{"compound": "α-cristobalite SiO2(101) with 4.9 ≡Si-OH per nm² (one OH per surface Si bearing it)", "system": "etch step (*NH)2(*O)SiF + HF(g) → (*NH)(*O)SiF2···*NH2 (HF adding across the Si-N back bond; NH in place of two of the site's O neighbours), 1.63 nm^2 surface supercell", "method": "r²SCAN+rVV10", "remark": "this method missed its lab check on barriers; a lower path may exist", "activation barrier (from the adsorbed state) [eV]": 0.92, "transition-state energy (relative to the separated reactants) [eV]": 0.31, "reverse barrier [eV]": 0.73}
{"compound": "Si(111) covered by 1 ML F (one per top Si atom)", "system": "etch step (*Si)3Si• + COF2(g) → (*Si)3SiF + COF(g) (the dangling bond taking F from COF2), 1.15 nm^2 surface supercell", "method": "rev-vdW-DF2//r²SCAN+rVV10", "remark": "r2SCAN+rVV10 missed its lab check on barriers; semilocal DFT tends to lower or remove radicals' barriers", "activation barrier (from the adsorbed state) [eV]": 0.96, "transition-state energy (relative to the separated reactants) [eV]": 0.73, "reverse barrier (from the adsorbed products) [eV]": 1.24, "overall barrier (largest rise from any state to a later one, desorption included) [eV]": 0.96}
{"compound": "2×1-reconstructed Si0.5Ge0.5(100) surface, one H per dimer atom", "system": "etch step H2O2(g) → H2O (near the surface, with no covalent bond to it) + O (on the site's own Ge and its neighbour Si), with the surface's Ge-Si (the named bond) parted (the first reaction of H2O2 near the Ge-Si dimer bond of (*Si)2(*SiH)GeH), initial Si site coordination: 1 H at 1.49 Å + 3 Ge at 2.38/2.39/2.44 Å, A_cell = 1.22 nm²", "method": "rev-vdW-DF2//r²SCAN+rVV10", "remark": "r2SCAN+rVV10 missed its lab check on barriers; another bond may react more easily; one random arrangement of the alloy", "activation barrier (from the adsorbed state) [eV]": 0.50, "transition-state energy (relative to the separated reactants) [eV]": 0.27, "reverse barrier [eV]": 4.74, "overall barrier (largest rise from any state to a later one) [eV]": 0.50}